{"formula": "SrSnSiS4", "sg": "P21/m", "xc": "DFT-r2SCAN", "electrons per atom (filled shells, Sn 5s)": 1.9, "band centre from the valence band top (filled shells, Sn 5s) [eV]": -4.87, "electrons per atom (filled shells, Sn 5p)": 1.5, "electrons per atom (filled shells, Si 3p)": 2.3, "electrons per atom (filled shells, S 3p)": 4.8, "band centre from the valence band top (filled shells, S 3p) [eV]": -2.02}